Simulation summary

Calculations on Nb2NiS4Te2 (C2/m, no. 12) with r2SCAN+D3(BJ) yield a density of electronic states g(E) within roughly 0.4 eV on either side of the Fermi level of 0.227 states/eV per atom.
Calculations on the (010) surface plane of ordered Si1.5Ge0.5C (Cm, no. 8) (4.7 Å thick film) with r²SCAN yield a mean NN distance of 1.752 Å, an extent of the slab's atomic coordinates along the surface normal of 3.413 Å and a shortest interatomic distance of 1.366 Å.
With GGA-PBEsol, we obtain for SnZnAg2S4 (Pmc21, no. 26) a G_VRH of 16.98 GPa, a Young's modulus (Voigt–Reuss–Hill average) of 46.63 GPa, a maximum zone-centre vibrational frequency of the computational cell of 353.5 cm-1, a ν_VRH of 0.373, a vL (polycrystal) of 4.137 km s⁻¹ and a polycrystalline transverse sound velocity of 1.860 km s⁻¹.
With GGA-PBEsol, we obtain for ordered NiGa0.8Al0.2 (P4/mmm, no. 123) an E_f of -0.47 eV per atom.
With GGA-PBEsol, we obtain for TcCsF6 (R-3m, no. 166) an average volume per atom of 18.2 Å3/atom.
With HSE, we obtain for the (10-10) surface plane of Ag3RhCa4 (R-3m, no. 166) (7.3 Å thick film) (remark: doubtful: it includes the strain energy of another functional's geometry) a surface formation energy of 0.70 J/m2.
With DFT-LDA, we obtain for the (100) surface plane of AlAu2Ba6 (Fmmm, no. 69) (11.4 Å thick film) (remark: doubtful: it includes the strain energy of another functional's geometry) a surface formation energy of 0.64 J/m2.
With r²SCAN, we obtain for Mo3TaSe4S2Te2 (Cm, no. 8) a density of electronic states g(E) within roughly 0.4 eV on either side of the Fermi level of 0.324 states/eV per atom.
Calculations on Se substituting for Li in Li2O (Fm-3m) (1 in 16) with GGA-PBEsol yield a total magnetic moment per cell of 0.906 μ_B and a maximum local spin moment of 0.219 μ_B.
Calculations on Ca replacing Sr in CrB-type SrGe (site fraction 1/16) with HSE yield a density of electronic states g(E) within roughly 0.4 eV on either side of the Fermi level of 0.287 states/eV per atom.
With HSE, we obtain for Lu replacing La in Co4LaB4 (P42/n, no. 86) (site fraction 1/4) a substitution energy of -0.68 eV.
With GGA-PBEsol, we obtain for a thin (110)-oriented layer of Rh8Ti (thickness ≈ 11 Å, indexed as {100} in the underlying cubic cell, Pt substituted for the outermost Rh) an electron work function of 5.36 eV.
With vdW-DF3-opt1, we obtain for a nanosheet of ordered PtS0.5Te1.5 an EA of 4.49 eV.
Calculations on the (001) surface plane of RuNb2 (I4/mmm, no. 139) (19.1 Å thick film) with DFT-LDA yield a calculated electronic band gap of 0.00 eV.
Calculations on the (11-20) surface plane of RuO3 (P6322, no. 182) (7.1 Å thick film) with r²SCAN yield an electron work function of 6.73 eV.
In experiments on CrB2 (P6/mmm), the density is 5.15 g/cm³. Calculations on CrB2 (R-3m, no. 166) with GGA-PBEsol yield a lattice parameter along the a axis of 2.893 Å, a c lattice constant of 19.03 Å, a crystallographic density Dx of 5.315 g/cm^3, a mean NN distance of 1.847 Å and a shortest interatomic distance of 1.671 Å.